Calculated properties

Formula & Symmetry & Case & Functional & Result \\
\hline
Ti$_{2}$WS$_{2}$Se$_{4}$ & P3m1, No. 156 & ε$_{biax}$ = -1% in the (0001) plane & rev-vdW-DF2 & energy relative to the unstrained structure 2.796 meV per atom; mean in-plane stress σ$_{∥}$ (positive = tensile) -1.988 GPa \\
LaCsS$_{2}$ & R-3m, No. 166 & ε$_{biax}$ = +0.8% in the (11-20) plane & r²SCAN & energy relative to the unstrained structure 0.967 meV per atom; mean in-plane stress σ$_{∥}$ (positive = tensile) 0.630 GPa \\
HfPbS$_{3}$ & R3c, No. 161 & ε$_{biax}$ = -2.4% in the (0001) plane & PET-OMat-S (machine-learned potential) & energy relative to the unstrained structure 10.94 meV per atom; mean in-plane stress σ$_{∥}$ (positive = tensile) -3.134 GPa \\
tetragonal pentamolybdenum trisilicide & - & uniaxial strain ε = +1.5% along [110] & PET-OMat-S (machine-learned potential) & energy relative to the unstrained structure 3.206 meV per atom; uniaxial tensile stress (negative in compression) 4.736 GPa \\
ZrS$_{2}$I$_{2}$ & P-1, No. 2 & under biaxial strain of +1.5% in the (001) plane, other dimensions fixed & rev-vdW-DF2 & energy relative to the unstrained structure 2.544 meV per atom; mean in-plane stress σ$_{∥}$ (positive = tensile) 0.934 GPa \\
Po$_{3}$AsP & P2/c, No. 13 & ε$_{biax}$ = +2.25% in the (100) plane & PET-MAD-S 1.6+D3(BJ) (machine-learned potential) & energy relative to the unstrained structure 2.757 meV per atom; mean in-plane stress σ$_{∥}$ (positive = tensile) 0.612 GPa \\
NiCs$_{2}$BrCl$_{5}$ & I4mm, No. 107 & under biaxial strain of +2.4% in the (001) plane, other dimensions fixed & GGA-PBEsol & energy relative to the unstrained structure 2.156 meV per atom; mean in-plane stress σ$_{∥}$ (positive = tensile) 0.599 GPa \\
Ga5AlP2As4 & Pmm2 & +5.4% shear strain between [010] and [001] & PET-MAD-S 1.6 (machine-learned potential) & energy relative to the unstrained structure 11.59 meV per atom; σ$_{shear}$ 3.096 GPa \\